Simulation summary

r2SCAN predicts that CrK₂H₅ [P4/mmm] (remark: not the ground state) has a volume per atom of 16 A^3/atom.
PET-OMAD-S (machine-learned potential) predicts that Ga₃Zr₄Hf₂N₃ [P1] has a G_VRH of 81.24 GPa, a Young's modulus (Voigt–Reuss–Hill average) of 204.5 GPa, a highest phonon frequency at q = 0 for the cell used in the calculation of 538.6 cm^-1, a mixing energy relative to Hf₂GaN and Zr₂GaN in the R3m structure of -2.968 meV per atom, a polycrystalline Poisson's ratio ν (Hill average) of 0.259 and a longitudinal sound velocity v_l (polycrystalline) of 5.373 km/s.
HSE06 predicts that Ni₃SeO₅ [R3] (remark: doubtful: it includes the strain energy of another functional's geometry) has a formation enthalpy of -0.6 eV per atom.
r2SCAN predicts that ZrTi2O6 [Cm] has a volume per atom of 12 A^3/atom.